- Y2Ru2O7 in Fd-3m, interstitial H: r2SCAN (remark: may include the filling of a band) binding energy of a single interstitial H atom -0.54 eV
- hP12-tungsten diboride, (20$\bar{2}$3) surface plane: r2SCAN specific surface energy 2.5 J/m²
- Mg$_{15}$Al intermetallic in P$\bar{6}$m2, (10$\bar{1}$0) surface plane: r2SCAN specific surface energy 0.7 J/m²
- MgAuZn$_{2}$ intermetallic in I4/mmm, neutral Mg monovacancy, magnesium-rich environment: r2SCAN formation energy 0.2 eV